Calculated properties

crystal  system  functional  remark  nearest nonbonded approach of adsorbate Si to surface H [Å]  largest change in Si-Si bond length on adsorption [Å]  largest change in Si–H bond distance upon adsorption [Å]
Si2H6/H/Si0.5Ge0.5(100)-(2×1) with 1 ML H, i.e. one H per surface dimer atom  non-dissociative adsorption, θ = 0.82 nm⁻²  r2SCAN+rVV10  one random arrangement of the alloy  2.80  0.015  0.004